HSE06 predicts that a (010)-oriented surface of orthorhombic Ti2N2O (Cmc2_1) (t_film = 6.0 Å) has an average nearest-neighbor distance ⟨dNN⟩ of 1.787 Å, a film thickness measured between the outermost atomic centers of 5.822 Å and a minimum interatomic distance of 1.734 Å. r2SCAN predicts that the point defect Hf_Nb in tetragonal lanthanum niobate (LaNbO4) (I4_1/a) (site fraction 1/8) has a cell length a of 5.418 Å, a c-axis lattice parameter of 11.58 Å, an average of the 4 shortest interatomic distances from the doping site of 1.977 Å and a lattice volume change on a per-atom basis of 0.087 %. SOGGA predicts that the (100) surface of CsO3 (P21/c) (11.6 Å film) (remark: doubtful: the cells may differ in a second way, such as a distortion that only some of them made, so their differences needn't come from the stated change) has a theoretical bandgap of 0.2 eV. PBEsol gives the (100) surface of PtGaS (P21) (11.0 Å film) an ionisation energy of 5.1 eV. SOGGA11 predicts that a neutral B-on-Ge antisite in Mn5B2Ge (Fmmm) (32-atom cell, from the pure elements) (remark: doubtful: it includes the strain energy of another functional's geometry) has a ΔEf of -1.1 eV. HSE06 predicts that a (11-20)-oriented surface of trigonal BiSnCuCo (P3m1) (t_film = 4.1 Å) has a theoretical bandgap of 0.0 eV. PBEsol gives the point defect Pd_Ag (q = 0) (6-fold site) in monoclinic Ag7Pd2Ba3 (C2/m) (36-atom cell, chemical potentials of the pure elements) a ΔEf of -0.7 eV. PET-OMat-S (machine-learned potential) predicts that MgHfPtPd (F-43m) has an aggregate compressional wave velocity VP of 3.988 km/s, a S-wave velocity of the polycrystalline material of 1.780 km/s and a Debye temperature ΘD from the average sound velocity of 231.4 K. mBEEF predicts that rhombohedral IrNi3Zr2 (R-3m) has an electronic DOS in a window of about ±0.4 eV centered on the Fermi energy of 0.854 states/eV per atom. PBEsol predicts that orthorhombic Pd15NbHf2Si3 (Cmmm) has an electronic DOS in a window of about ±0.4 eV centered on the Fermi energy of 0.447 states/eV per atom and a ΔE_mix vs. P4/mmm NbPd5Si and P4/mmm HfPd5Si of 1.849 meV per atom. r2SCAN gives orthorhombic Pd3K2Se4 (Fmmm) a formation energy per atom of -0.8 eV per atom. optB88-vdW predicts that monoclinic gallium vanadate (GaVO4) (C2/m) (remark: doubtful: it includes the strain energy of another functional's geometry) has a formation energy per atom of -2.3 eV per atom. r2SCAN gives the point defect In_Pb (site 2 of 2) in rhombohedral Pb2IrLiO6 (R3) (site fraction 1/8) a cell length a of 5.556 Å, a c-axis lattice parameter of 13.91 Å, an average of the 6 shortest interatomic distances from the doping site of 2.239 Å and a lattice volume change on a per-atom basis of -1.335 %. rMS-RPBEl gives orthorhombic BiAu4In2Sb (Amm2) (remark: doubtful: it includes the strain energy of another functional's geometry) a formation energy per atom of -0.1 eV per atom. HSE06 gives the point defect Vac_Zr (q = 0) (next to 5 Ge, 6 Pd and 4 Zr) in monoclinic PdZrGe (P2_1/m) (36-atom cell, chemical potentials of the pure elements) (remark: doubtful: it includes the strain energy of another functional's geometry) a ΔEf of 3.7 eV. HSE06 predicts that the point defect Pt_Zn in sphalerite (zinc sulfide) (site fraction 1/16) has a net magnetic moment of the simulation cell (spin only) of 2 μB and a maximum site-projected spin moment of 1.015 μB. HISS gives the point defect In_Y in monoclinic CuYSe2 (P2_1/c) (site fraction 1/8) a theoretical largest gap near EF of 1.605 eV and a theoretical ε(lowest unoccupied) − ε(highest occupied) of 1.605 eV. r2SCAN+D3(BJ) predicts that the point defect Sn_Se in 2H-tungsten diselenide (P6_3/mmc) (site fraction 1/16) has a substitution energy of 3.3 eV. vdW-DF-C09 gives a (10-11)-oriented surface of trigonal Hf2CN4 (P-3m1) (t_film = 5.7 Å) an electron affinity χ of 2.9 eV. rSCAN predicts that the (010) surface of Ga2SSe2 (Cm) (11.3 Å film) (remark: doubtful: it includes the strain energy of another functional's geometry) has a specific surface energy of 0.3 J/m^2. HSE06+D3(BJ) gives the point defect Fe_Sb (3-fold site) in monoclinic Sb2AsS2 (C2/m) (site fraction 1/12) (remark: doubtful: the moment doesn't fit the electron count, so bands are partly filled on this k-mesh) a theoretical largest gap near EF of 0.619 eV, a theoretical ε(lowest unoccupied) − ε(highest occupied) of 0.000 eV, a net magnetic moment of the simulation cell (spin only) of 3.5 μB and a maximum site-projected spin moment of 3.361 μB. r2SCAN predicts that the point defect Nb_V (next to 4 Mo, 4 Pd and 6 V) in tetragonal PdMo2V3 (P4/mmm) (site fraction 1/12) has a substitution energy of 0.0 eV. r2SCAN gives the point defect Zr_V in tetragonal VMgO2 (I4_1/amd) (site fraction 1/8) a cell length a of 6.054 Å, a c-axis lattice parameter of 8.515 Å, an average of the 6 shortest interatomic distances from the doping site of 2.252 Å and a lattice volume change on a per-atom basis of 1.568 %. PBEsol gives a (100)-oriented surface of monoclinic Ni6PdFe3 (P2_1/m) (t_film = 12.6 Å) a specific surface energy of 2.5 J/m^2. PBEsol gives the point defect Ga_Ir (q = 0) (5-fold site) in tetragonal GaIr3Y2Si4 (P-4m2) (30-atom cell, chemical potentials of the pure elements) a ΔEf of 1.4 eV. PET-OMAD-S (machine-learned potential) predicts that the point defect Vac_Zr (q = 0) in tetragonal Cu2TiZrSi4 (P4mm) (32-atom cell, chemical potentials of the pure elements) has a ΔEf of 4.4 eV. r2SCAN predicts that a (10-10)-oriented surface of rhombohedral CaC6 (R-3m) (t_film = 3.7 Å) has an electronic DOS in a window of about ±0.2 eV centered on the Fermi energy of 0.099 states/eV per atom. PBEsol gives the point defect Vac_Ge (q = 0) (site 2 of 3) in tetragonal AuIr3Ca2Ge4 (P-4m2) (calculated in a cell of 40 atoms) an electronic DOS in a window of about ±0.4 eV centered on the Fermi energy of 0.561 states/eV per atom. PET-OMat-S (machine-learned potential) gives the (100) surface of CaMgSb (I4/mmm) (8.8 Å film) a specific surface energy of 0.7 J/m^2. LDA predicts that the (111) surface of Sc6In2O (Fm-3m) (15.4 Å film) has a vacuum work function of 4.0 eV. r2SCAN gives Bi substituting for Te in CuZn2GaTe4 (I-42m) (1 in 16) a cell length a of 6.060 Å, a c-axis lattice parameter of 12.23 Å, an average of the 4 shortest interatomic distances from the doping site of 2.663 Å and a lattice volume change on a per-atom basis of 0.447 %. PBEsol gives a neutral O interstitial in Ga5N2As3 (C2) (30-atom cell) (remark: doubtful: the average over energy may be far from the value at the Fermi level itself, and can even change the other way) an electronic DOS in a window of about ±0.4 eV centered on the Fermi energy of 0.028 states/eV per atom.